Computed values

r2SCAN+DMFT at 600 K, paramagnetic gives monoclinic vanadium selenide (VSe5) (C2) (double counting: following, bands: r2scan, kelvin: 600) a largest long-time local moment (z component, paramagnetic DMFT) of 1.22 Bohr magnetons and a maximum root-mean-square z component of the instantaneous local moment in DMFT of 1.92 Bohr magnetons. r²SCAN gives tetragonal zirconium titanium oxide (Zr2TiO6) (I41/amd) an E_form of -3.54 eV atom⁻¹. r2SCAN+rVV10 predicts that Cu2HgRuSe4 (Pca21) has a density ρ of 8.10 g/cm3, a decomposition energy ΔEd (compound minus competing phases) of 56 meV per atom, a cohesion energy of 3.58 eV atom⁻¹ and an electronic density of states at the Fermi level N(EF) of 0.43 per eV per atom. r2SCAN+U gives MgFeSnO4 (P4122) a shear modulus G of 51 GPa and a modulus of elasticity of 136 GPa. r²SCAN gives Ba2GaSe3 (Pma2) a calculated E_gap of 1.75 eV. r²SCAN predicts that a (10-1) slab of monoclinic potassium antimonide (KSb) (P21/c) has a surface energy σ of 0.22 J/m^2. r²SCAN gives trigonal W-Ru-Cd compound W3Ru3Cd (P-3m1) a net spin moment of 0.00 μB/atom. r²SCAN gives orthorhombic vanadium chromium germanide (VCrGe2) (Pnma) an E_form of -0.13 eV atom⁻¹. r2SCAN+rVV10 predicts that triclinic Sc2Ge2TeF13 (P-1) has a shear modulus G of 36 GPa and a modulus of elasticity of 86 GPa. an independent-particle absorption spectrum (r2SCAN, shifted to HSE06's gap) gives orthorhombic Ba3P2F4 (C222) (gap: HSE06, wavelength: 589, thickness: 500) a calculated absorption onset relative to the band gap of 0.00 eV, a refractive index at a wavelength of 589 nm of 2.27 and a birefringence value (Δn) at λ = 589 nm of 0.453. r2SCAN+rVV10 gives triclinic VNbO4F2 (P1) a volume per atom of 12.6 Å^3/atom. r²SCAN gives rhombohedral Sc-Mg-Ni compound ScMgNi5 (R3m) an E_form of -0.32 eV atom⁻¹.